Cd₂Al₂Se₃Te₂ (P-3m1, #164), lattice fixed to that of Mg₂Al₂Se₃Te₂ by HSE06+D3 => theoretical energy band gap 1.70 eV
Cs₂NaInF₆ (Fm-3m, #225) by SevenNet-l3i5 (machine-learned potential) => formation energy per atom -2.80 eV atom⁻¹
ScAlPAs (P3m1, #156) by PBEsol => total (electronic + ionic) dielectric constant 13.2
Ru₂B₃ (P6₃/mmc, #194) by SCAN => formation energy per atom -0.32 eV atom⁻¹
NbMoPt₆Zn₄ (I4/mmm, #139) by r2SCAN-L => formation energy per atom -0.54 eV atom⁻¹
CaMg₂Au₂ (I4/mmm, #139) by MACE-MPA-0 (machine-learned potential) => elastic constant C44 15.14 GPa, ν_H 0.369, longitudinal sound velocity v_l (polycrystalline) 3.099 km s⁻¹, polycrystalline transverse sound velocity 1.410 km s⁻¹, Debye temperature (elastic) 167.0 K
La2Se3 (R-3c) by MVS => theoretical energy band gap 2.96 eV [experimental value: La2Se3 (I-43d): band gap 2.3 eV]
B₅P₂AsBi₂ (C2, #5), 5 GPa by PBEsol => atomic volume 14.3 Å3/atom
CrCuSe₄ (P2/m, #10) by r2SCAN => mean distance between the copper site and the 4 closest atoms 2.365 Å
BaCaZnBiAs (Cmc2₁, #36) by HISS (remark: doubtful: the cell and its end members may not have kept one structure) => ΔE_mix vs. Cmc21 BaCaZnBi₂ and Cmc21 BaCaZnAs₂ 27.36 meV per atom
Ba2BN2I (R-3m) by r2SCAN => mass per unit volume 4.472 g/cm3, nearest-neighbor distance averaged over all atoms 2.180 Å, lattice constant a 4.435 Å, lattice constant c 28.81 Å, mean distance between the iodine site and the 6 closest atoms 3.665 Å
ordered CuBS₁.₅Se₀.₅ (C2, #5), +1% (001) biaxial strain by TASK => theoretical lowest direct band-gap energy E_dir 2.208 eV
Li₄SrSb₂ (R-3m, #166) by r2SCAN => formation energy per atom -0.92 eV atom⁻¹
BaCu2TiS3Se (P1) by r2SCAN => formation energy per atom -1.29 eV atom⁻¹
ordered Ge₀.₅Si₀.₅TiSb (P-4m2, #115) by PET-OMat-S (machine-learned potential) => formation energy per atom -0.44 eV atom⁻¹
Mg4IrRhGe2 (P-6m2) by MACE-MPA-0 (machine-learned potential) => atomic volume 17.6 Å3/atom
V4CrFe (P4/mmm) by BEEF-vdW => atomic volume 12.5 Å3/atom
Ag₂Zn₅Al (I4/mmm, #139) by MACE-MPA-0 (machine-learned potential) (remark: without LO-TO splitting) => top zone-centre optical mode 214 cm^-1
BaTiAs₂O₈ (P-3, #147) by rMS-RPBEl => atomic volume 15.5 Å3/atom
Sr₂CdPbTe₄ (P2/m, #10) by PBEsol => G_Hill 19.47 GPa, E_Hill 50.49 GPa, ν_H 0.296, longitudinal sound velocity v_l (polycrystalline) 3.279 km s⁻¹, polycrystalline transverse sound velocity 1.764 km s⁻¹
Tl₂ZrBr₆ (C2/m, #12) by r2SCAN => formation energy per atom -1.51 eV atom⁻¹
magnesium aluminate (MgAl₂O₄) (Cmcm, #63), +2.25% uniaxial deformation along [100], cell otherwise fixed by HSE06 => theoretical lowest direct band-gap energy E_dir 6.941 eV
Be2CdPbSe4 (I-4) by PET-OMat-S (machine-learned potential) (remark: without LO-TO splitting) => top zone-centre optical mode 452 cm^-1
Ti3Ir2NiSi3 (P-62m) by MACE-MPA-0 (machine-learned potential) => lowest zone-centre optic mode frequency (negative when imaginary) 66.99 cm^-1